orthorhombic ZnCd2Se3 [#44], Ga_{Cd}, 1 in every 10 substituted by HSE06 (remark: doubtful: it includes the strain energy of another functional's geometry) -> energy of substitution 1.3 eV
La2Pd4Sb3As [P-4m2], neutral Pd-on-Sb antisite (5-fold site), 30-atom cell by PBEsol -> D(E) averaged from about 0.4 eV below to about 0.4 eV above EF 0.482 states/eV per atom
Sn2GeSi9 [Pmm2], Al substituting for Si (site 4 of 9), 1 in 36 by optB86b-vdW (remark: doubtful: it includes the strain energy of another functional's geometry) -> energy of substitution 0.4 eV
orthorhombic InCa3N3 (001) surface [#63], t_film = 12.5 Å by r2SCAN+rVV10 (remark: doubtful: it includes the strain energy of another functional's geometry) -> surface formation energy 0.8 J/m²
hexagonal Bi3Au2 [#194] by rMGGAC (remark: doubtful) -> D(E) averaged from about 0.2 eV below to about 0.2 eV above EF 0.453 states/eV per atom
rhombohedral Co5Te6 (10-11) surface [#148], t_film = 10.8 Å by SG4 -> D(E) averaged from about 0.2 eV below to about 0.2 eV above EF 0.887 states/eV per atom
2H-Ag by r2SCAN+SOC -> D(E) averaged from about 0.4 eV below to about 0.4 eV above EF 0.273 states/eV per atom
tetragonal Sn3CuPd4Ba2 [#115], Cs_{Ba}, 1 in every 8 substituted by GAM (remark: doubtful: it includes the strain energy of another functional's geometry) -> energy of substitution 1.8 eV
Rh2CuAl [Fm-3m], (110) surface, 10.4 Å film by r²SCAN (remark: doubtful) -> D(E) averaged from about 0.2 eV below to about 0.2 eV above EF 0.842 states/eV per atom
Ti4Hf3C3N4 [I4mm] by PET-MAD-S 1.6 (machine-learned potential) -> ΔHf -1.6 eV per atom
InAlSe2 [C2/c], (001) surface, 17.2 Å film by LDA -> conduction band minimum below the vacuum level 4.2 eV
monoclinic In2Ag2GeO6 [#12] by r²SCAN -> cell parameter a 5.443 Å, lattice parameter b 9.486 Å, lattice parameter c 6.269 Å, calculated density 6.344 g/cm³, average nearest-neighbor distance 1.998 Å, ∠(a, c) of the conventional cell 96.71 degrees
rhombohedral Mo4Ta3 [#166] by r2SCAN+SOC (remark: doubtful: it includes the strain energy of another functional's geometry) -> ΔHf -0.2 eV per atom
tetragonal Pb8Te (001) surface [#139], t_film = 10.0 Å by HSEsol -> D(E) averaged from about 0.2 eV below to about 0.2 eV above EF 0.418 states/eV per atom
tetragonal Au4Ti (101) surface [#87], t_film = 13.5 Å by r²SCAN -> D(E) averaged from about 0.2 eV below to about 0.2 eV above EF 0.500 states/eV per atom
LaVO3 [Pnma], P substituting for O (5-fold site), 1 in 24 by CAM-B3LYP (remark: not the ground state; doubtful) -> calculated largest energy gap near the Fermi level 4.763 eV, calculated ε(lowest unoccupied) − ε(highest occupied) 4.763 eV [experiment: undoped LaVO3 (perovskite, Pnma): optical gap 1.0 eV (approximate value)]